Simulation summary

crystal	symmetry	system	functional	result
Li2Ti3Pd2AuIn3	P3m1	(01-11) surface	DFT (r2SCAN)	surface energy 1.45 J/m2
ordered Sn₀.₂₅Ge₀.₇₅O₂	Cmmm	temperature: 300, carriers: electrons, doping: 19	DFT (r2SCAN)	mobility of electrons at 300 K by AMSET along the second-best axis 345 cm²/(V s); share of polar phonons in the pure crystal's scattering of electrons at 300 K 92 %; rate at which polar phonons scatter electrons in the pure crystal at 300 K 18.8 per ps; mobility with 10¹⁹ electrons per cm³ at 300 K by AMSET 202 cm²/(V s); conductivity with 10¹⁹ electrons per cm³ at 300 K by AMSET 324 S/cm; peak power factor with electrons at 300 K by AMSET along the best axis 4.3 μW/(cm K²)